{"formula": "Pt4Co5", "case": "(110)-oriented film, ~11 Å thick ({100} of the parent cubic lattice), outermost Co replaced by Fe", "xc": "PBEsol", "average nearest-neighbour interatomic distance [Å]": 2.478, "geometric thickness (center to center of the outermost atoms) [Å]": 9.068, "nearest-neighbor distance between a substituted site and the rest of the film [Å]": 2.425}
{"formula": "tetragonal GaCo2Nb2Sb (1 1 0) surface", "sg": "I-42d, no. 122", "case": "film thickness 4.1 Å", "xc": "r²SCAN", "average nearest-neighbour interatomic distance [Å]": 2.330, "film thickness measured between the outermost atomic centers [Å]": 2.780, "shortest interatomic distance [Å]": 2.224}